1. (-111) facet of monoclinic HfO2 hydroxylated to 2.3 terminal and 2.3 bridging OH sites per nm², band of the Si-O stretch of O bonded to Hf and Si (one mode per cell) at the reacting site after the step O-H* + SiH3(NSi2H6) → O-SiH3* + disilazane, A_cell = 1.3 nm²: rev-vdW-DF2 (remark: not checked against measurements; the product may have lower forms) infrared intensity I⊥ (per cell, field perpendicular to the surface plane) 5.0 km/mol
2. Ru(0001) (clean), band of the in-plane vibration of H bonded to three Ru (mixed with the bend of CH bonded to two C and Ru; the lower in wavenumber of 2 such; 2 modes per cell) at the reacting site before the step C5H5* + H* → CpH (earlier: CpH dissociates at a bond to H), A_cell = 1.0 nm²: r2SCAN+rVV10 (remark: not checked against measurements) infrared intensity I⊥ (per cell, field perpendicular to the surface plane) 0.0 km/mol
3. Cu(111) (clean), band of the symmetric Cu-O stretch of O bonded to three Cu and Ru (2 modes per cell) at the reacting site after the step RuO4 → RuO3* + O*, A_cell = 0.9 nm²: PBEsol (remark: not checked against measurements; the product may have lower forms) infrared intensity I⊥ (per cell, field perpendicular to the surface plane) 2.0 km/mol
4. amorphous SiO2 with 4.1 OH per nm², band of the symmetric Si-Cl stretch of Cl bonded to Si (the higher in wavenumber of 2 such; one mode per cell) at the reacting site after the step O-H* + Si2Cl6 → O-Si(SiCl3)Cl2* + HCl (SiCl3 = trichlorosilyl), 1.5 nm² cell: PBEsol (remark: not checked against measurements; one small patch, and a learned potential made the glass; the product may have lower forms; less sure, as it couples to atoms that were held; rough, from few k-points) per-cell infrared absorption intensity summed over x and y in the surface plane 70 km/mol
5. otherwise H-covered Ge(110), band of the wag of BH2 bonded to Ge (one mode per cell) at the reacting site after the step BH3(g) → BH2* + H* (at two bonded surface atoms (bare Ge and bare Ge)), 1.4 nm² cell: r2SCAN+rVV10 (remark: not checked against measurements; the product may have lower forms) infrared intensity I⊥ (per cell, field perpendicular to the surface plane) 1.8 km/mol
6. hydroxylated α-Al2O3(0001), with 15.3 bridging OH per nm², band of the Al-O stretch of O bonded to two Al and Ru (mixed with the Ru-O stretch of O bonded to two Al and Ru; one mode per cell) at the reacting site after the step O-H* + RuCp2 → O-Ru(C5H5)* + CpH, 1.4 nm² cell: r2SCAN+rVV10 (remark: not checked against measurements; the product may have lower forms) infrared intensity I⊥ (per cell, field perpendicular to the surface plane) 35 km/mol
7. Ir(111) (clean), band of the skeletal bend at N bonded to two C and two Ir (mixed with the skeletal bend at Ir bonded to 9 Ir and N; antisymmetric Ir-N stretch of N bonded to two C and two Ir; the 2nd highest in wavenumber of 3 such; one mode per cell) at the reacting site after the step Ti(NMe2)4 → Ti(NMe2)3* + NMe2*, A_cell = 1.0 nm²: r2SCAN+rVV10 (remark: not checked against measurements; the product may have lower forms) infrared intensity I⊥ (per cell, field perpendicular to the surface plane) 0.1 km/mol
8. Al(111) (clean), band of the Al-Cl stretch of Cl bonded to Al (one mode per cell) at the reacting site after the step MoCl4* → MoCl3* + Cl* (earlier: MoCl5 dissociates at its bond to Cl), A_cell = 1.1 nm²: PBEsol (remark: not checked against measurements; the product may have lower forms) infrared intensity I⊥ (per cell, field perpendicular to the surface plane) 31 km/mol